First-principles data

W-Ru-Ni compound WRuNi2 [#123] by PET-OMat-S (machine-learned potential) → isotropic shear modulus μ (Hill approximation) 108.2 GPa, Young's modulus (Voigt–Reuss–Hill average) 283.4 GPa, E − E(I-4m2) 6.48 meV/atom, Poisson's ratio (Hill) 0.309, vL (polycrystal) 5.477 km s⁻¹, aggregate shear-wave velocity VS 2.878 km s⁻¹
CuSiAsS [#160] by DFT-r2SCAN → orientationally averaged effective hole mass (harmonic average) 0.381 m_e